Crystal	Case	Functional	Remark	Quadrupole coupling C_Q of ⁶⁷Zn [MHz]
low-density non-crystalline InGaZnO4 (mass density 5.24 g/cm³)	Zn atom (bonded to 4 O; 2.44 Å from the defect) at interstitial H (charge -1; as H on metal; nearest metals Ga at 1.6 Å, Zn at 2.4 Å, Zn at 2.4 Å, Zn at 2.8 Å and In at 3.0 Å)	LAK on r2SCAN geometries	such values missed their lab check; a learned potential made the glass; usually not the lowest form at this charge	-15.6